DFT results

BaGeO5Zr in C2/c, No. 15, substitutional antimony impurity at the germanium site, substituted fraction x = 1/4 / DFT-PBEsol / net μ_spin per cell: 1 μ_B / maximum local spin moment: 0.181 μ_B
Pb3S4Sn in P21/m, No. 11, neutral vacant lead site (site 3 of 3), 32 atoms per supercell / mBEEF / net μ_spin per cell: 0.002 μ_B / maximum local spin moment: 0.000 μ_B